First-principles data

formula; symmetry; system; theory; remark; result
bulk 2H-tungsten diselenide; -; interstitial Au (Auᵢ) diffusion, charge state +1; r²SCAN; r2SCAN's barrier changed by -0.12 eV from the smaller supercell to the larger, so it may not be converged in the cell's size; E_mig within the (0 0 1) plane 0.42 eV
ZnPt(CN)₄ (zinc tetracyanoplatinate); P4₂/mcm; (111) facet, terminated by a half-occupied layer of Pt over ZnCN; r²SCAN; -; outward shift δz of outer Pt atoms with respect to mid-slab -1.77 Å
diamond cubic silicon; Fd3̄m; defect pair of an Al substitutional and an interstitial C atom (Al_Si–Cᵢ); HSE; Al_Si–C_i can rearrange into a lower defect; "binding energy Eb (EF = Ev + Eg/2, positive means attraction) 0.76 eV; binding energy Eb (n-type limit, EF = Ec, positive means attraction) 0.40 eV; binding energy Eb (neutral pair from neutral constituents, positive means attraction) 1.33 eV"
CsNdTe₂ (101̄1) surface; R3̄m; terminated by a half-occupied layer of Cs over Te; r²SCAN+rVV10; -; outward shift δz of outer Cs atoms with respect to mid-slab 0.22 Å
Ga₃InSb₄ (100) surface; P4̄3m; terminated by a half-occupied layer of Ga over 2 Sb, from the bulk band edges; HSE; -; electron affinity (EA) 4.1 eV
Mg₄Se₅Zn; R3m; Zn-on-Se antisite (Zn_Se), 3a position (0, 0, 0.95), optimal growth conditions for forming this defect; r²SCAN+rVV10 with HSE06 band edges; further charges may be stable; "defect formation energy at the valence band maximum (q = +2) 0.14 eV; defect formation energy at the valence band maximum (q = +1) 2.22 eV; defect formation energy at the valence band maximum (q = 0) 4.22 eV; defect formation energy at the valence band maximum (q = -1) 7.28 eV; defect formation energy at the valence band maximum (q = -2) 11.09 eV"
Cd₃Mg₂S₄Te (001) surface; I4̄m2; terminated by a half-occupied layer of Te over Cd, from the bulk band edges; r²SCAN+rVV10; -; electron affinity (EA) 5.0 eV
SiS₂ (silicon disulfide); P2₁/c; As-on-Si substitution (As_Si); HSE; -; "(0/+) level relative to the valence band maximum 1.82 eV; donor ionization energy (0/+) 2.26 eV; acceptor ionization energy (−/0) 2.17 eV; (−/0) level's depth below the conduction band minimum 1.91 eV"
CoₓZn₁₋ₓTiO₃ (x = 0.25); R3̄; random mixed crystal; HSE; -; calculated band gap Eg 3.8 eV
Bi6MgO8(SO4)2; C2; Li on Mg's site; r²SCAN with HSE06 band edges; -; emission bandwidth at 300 K for electron capture by a center of charge 0 0.61 eV
AuO₃Sb; C2/m; Mg-on-Sb substitution (Mg_Sb), Δμ from equilibrium with the host's decomposition products; r²SCAN with HSE06 band edges; "further charges may be stable; The perfect crystal gains by a distortion that a defect or a carrier set off in another calculation, so it is probably unstable at 0 K, and these numbers are for the undistorted form"; defect formation energy E^f for a mid-gap Fermi level 4.49 eV
wurtzite beryllium oxide; -; Li-on-Be substitution (Li_Be); DD-RSH-CAM; further charges may be stable; "zero-phonon line for electron capture in charge state 0 9.29 eV; Franck–Condon relaxation energy on electron trapping by the 0 charge state 1.79 eV; average phonon energy for electron capture in charge state 0 105 meV; lower bound on the electron–phonon coupling strength (Huang–Rhys S) for electron capture at defect charge 0 17.1; classical energy barrier to non-radiative electron capture by the defect in charge state 0 7.86 eV; free-to-bound emission peak (radiative electron capture, initial q = 0) 7.50 eV"